- defect chalcopyrite mercury indium selenide: PBEsol+D3 electron effective mass m* 0.06 m_e
- barium fluosilicate [No. 148], in the SrSiF6 lattice: r2SCAN electron effective mass m* 0.58 m_e
- 36H-SiC [P3m1], -2.25% biaxial strain in the (0001) plane, other dimensions held: SG4 electron effective mass m* 0.52 m_e; vs experiment: unstrained SiC (phase not stated): electron mass = 0.6 m_e (mean value)
- Pb2CdSnS4 [No. 166]: r2SCAN+SOC (remark: doubtful) electron effective mass m* 0.18 m_e
- C6H14S5 [No. 5], pressure: 3 GPa: LDA electron effective mass m* 0.97 m_e
- C3H2F6O4S2 [No. 4], pressure: 1 GPa: HSE06+D3 electron effective mass m* 3.13 m_e
- C14H12Ag2F6N4O4 [No. 2]: r2SCAN+D3(BJ) (remark: doubtful) electron effective mass m* 4.27 m_e
- ZnH12TeO9 [No. 146]: PBEsol electron effective mass m* 1.72 m_e
- FeGa3 [P42/mnm], -0.75% uniaxial strain along [100]: r2SCAN electron effective mass m* 0.93 m_e
- Rb2NbSeCl5 [I4mm]: PBEsol (remark: doubtful) electron effective mass m* 1.72 m_e
- CsAg2AuS2 [C2/c], on the lattice of RbAg2AuS2: LDA (remark: doubtful) electron effective mass m* 0.47 m_e
- yttrium(III) fluoride [No. 194]: r2SCAN electron effective mass m* 2.38 m_e
- elemental fluorine [No. 12]: r2SCAN electron effective mass m* 1.82 m_e
- Rb2SiH6 [No. 225]: r2SCAN electron effective mass m* 0.45 m_e
- H5NCl2 [No. 44], sheared by +3.6% between the [010] and [001] axes: HSE06+D3 electron effective mass m* 0.46 m_e
- BeGa2SiN4 [No. 121]: r2SCAN electron effective mass m* 0.34 m_e
- Pb4SSe3 [Cmmm]: HSE06 (remark: doubtful) electron effective mass m* 0.16 m_e
- methane [No. 217]: TASK electron effective mass m* 0.65 m_e
- Pb3SeO6 [R-3]: WC electron effective mass m* 0.44 m_e
- calcium ferrite-type CaAl2O4, pressure: 12 GPa: EV93 electron effective mass m* 0.89 m_e
- NaNCO [No. 8]: HSE06 electron effective mass m* 0.64 m_e
- Hg2Zn5Te7 [No. 119]: PBEsol electron effective mass m* 0.04 m_e
- C8H6N2S6 [No. 14], pressure: 0.5 GPa: r2SCAN+D3(BJ) electron effective mass m* 0.67 m_e
- zirconium orthogermanate [No. 8]: PBEsol (remark: doubtful: two programs disagree under PBEsol) electron effective mass m* 0.60 m_e
- GdAgOS [No. 129], in the GdAgOSe lattice: HSE06 electron effective mass m* 0.29 m_e
- TiMnO4 [No. 14], +2% (001) biaxial strain, out-of-plane dimension fixed: PBEsol (remark: doubtful) electron effective mass m* 0.60 m_e
- C6H6BIO2 [No. 2], pressure: 0.5 GPa: r2SCAN electron effective mass m* 1.84 m_e
- CsSe3 [No. 2]: PBEsol electron effective mass m* 0.93 m_e
- SrSnZr2O6 [R3]: HSE06 electron effective mass m* 2.00 m_e
- KInSe2 [No. 166]: PBEsol electron effective mass m* 0.14 m_e
- C6H16O4P2 [No. 2]: LDA electron effective mass m* 1.06 m_e
- Li2MnSnSe4 [I-4], -1.5% biaxial strain in the (110) plane: r2SCAN electron effective mass m* 0.68 m_e